Pt atom dissolved interstitially in amorphous HfO2, q = +2, ensemble mean over amorphous models, lowest-energy site in each by r2SCAN meta-GGA (remark: a learned potential made the glass) => Bader partial charge of platinum 0.82 e, spin moment of the whole cell (N↑ − N↓) 0.0 μ_B
HfC [Fm-3m], Pt migration by the interstitial mechanism by r2SCAN meta-GGA => net atomic charge of Pt from Bader analysis, lowest-energy state -1.26 e, Pt magnetic moment in the lowest-energy configuration 0 μ_B, ΔV_rel (ground state) 23.7 Å3, closest Pt-C contact in the lowest-energy structure 2.15 Å, closest Pt-Hf contact in the lowest-energy structure 2.54 Å
molybdenum nitride MoN [Pnma, No. 62], Pt diffusing interstitially, lattice constants b < c < a by r2SCAN meta-GGA => net Bader charge of the Pt atom in the transition state -0.15 e, transition-state platinum magnetic moment 0 μ_B, saddle-point relaxation volume 26.3 Å3, closest Pt-N contact in the saddle-point configuration 1.86 Å, closest Pt-Mo contact in the saddle-point configuration 2.27 Å
ruthenium silicide RuSi [Pm-3m, No. 221], vacancy-mediated Pt diffusion, on the Si sublattice, in a pair with one Si vacancy by r2SCAN meta-GGA => net Bader charge of the Pt atom in the transition state -1.77 e, transition-state platinum magnetic moment 0 μ_B, saddle-point relaxation volume 6.6 Å3, closest Pt-Si contact in the saddle-point configuration 2.27 Å, closest Pt-Ru contact in the saddle-point configuration 2.59 Å
Pt atom dissolved interstitially in amorphous W39Si23N38, starting positions at the largest voids, after relaxation, mean over sites by r2SCAN meta-GGA (remark: a learned potential made the glass) => Bader charge of Pt at its equilibrium site -0.76 e, Bader volume of Pt at its equilibrium site 21.1 Å3, magnetic moment of Pt at rest (not at a saddle point) 0 μ_B, separation of the platinum atom from its closest neighbor in the relaxed state 2.17 Å